We ran r²SCAN+rVV10, without spin-orbit coupling, at 300 K on AlGeTe₃ in R3̄ and found that its electron DOS mass is 1.12 mₑ and its density of states effective mass of holes m_dh is 2.90 mₑ.
When CuGePSe in R3m is calculated with r²SCAN, the r2SCAN-calculated adhesion work W_adh at the interface with MgO(001) is 0.08 J m⁻².
We ran r²SCAN+rVV10 with HSE06 band edges on a Cd(0001)/YF₃(111) stack and found that its Φ_Bn is 3.88 eV.
We ran r²SCAN+rVV10 on Cmcm CaSO4(100) on P-3m1 Ge2As2Te5(0001) and found that its work per unit area to separate the interface into two free surfaces is 0.248 J m⁻², its shortest interfacial contact distance is 3.26 Å and its interface dipole is 0.0581 eV.
When MgO(100)/NiO(100) is calculated with r²SCAN+rVV10 with HSE06 band edges, the valence band offset of MgO with respect to NiO is -1.21 eV and the conduction band offset of MgO with respect to NiO is 0.856 eV.
When P3121 Te(10-10) on P-3m1 BaMg2P2(0001) is calculated with r²SCAN+rVV10, the work per unit area to separate the interface into two free surfaces is 0.544 J m⁻², the shortest interfacial contact distance is 2.60 Å and the interface dipole is 0.892 eV.
When 4H SiC(112̄0)/ScPO₄(110) is calculated with r²SCAN+rVV10 with HSE06 band edges, the valence band offset of SiC with respect to ScPO₄ is 3.27 eV and the conduction band offset of SiC with respect to ScPO₄ is -0.296 eV.
We ran r²SCAN+rVV10 on Im-3m Ra(110) on Im-3m W(110), fit 2 and found that its work per unit area to separate the interface into two free surfaces is 1.71 J m⁻², its shortest interfacial contact distance is 3.12 Å and its ΔΦ (Ra relative to W) is -2.61 eV.
When the hexagonal C(0001)/KAgO(110) interface is calculated with r²SCAN+rVV10 (remark: this method failed a lab check: work of separation), the work per unit area to separate the interface into two free surfaces is 0.332 J m⁻².
When the AlInP₂(100) [zincblende (110)]/MoO₃(100) interface is calculated with r²SCAN+rVV10, the work per unit area to separate the interface into two free surfaces is 0.766 J m⁻², the shortest interfacial contact distance is 1.80 Å and the interface dipole is -0.998 eV.
We ran r²SCAN+rVV10 with HSE06 band edges on AuBr(001)/BaSnO₃(100), lattice match 2 and found that its valence band offset of AuBr with respect to BaSnO₃ is 0.828 eV and its conduction band offset of AuBr with respect to BaSnO₃ is 0.747 eV.
When tetragonal BaTiO₃(100)/BiOI(001) is calculated with r²SCAN+rVV10 with HSE06 band edges, the valence band offset of BaTiO₃ with respect to BiOI is 0.336 eV and the conduction band offset of BaTiO₃ with respect to BiOI is 1.61 eV.